Computed values

Cu4AgSn in C2/m by r²SCAN → density 9.360 g/cc, average nearest-neighbor distance ⟨d_NN⟩ 2.597 angstrom, a-axis length 9.002 angstrom, cell length b 3.508 angstrom, unit cell dimension c 5.696 angstrom, conventional unit cell angle β 108.5 °